DFT results

Crystal & Symmetry & Theory & Mean Bader atomic volume of calcium [Å³] & Mean Bader atomic volume of lanthanum [Å³] & Mean Bader atomic volume of oxygen [Å³] \\
\hline
tetragonal CaLa$_2$O$_2$ & I4/mmm & r²SCAN+rVV10 & 61.2 & 29.4 & 15.1 \\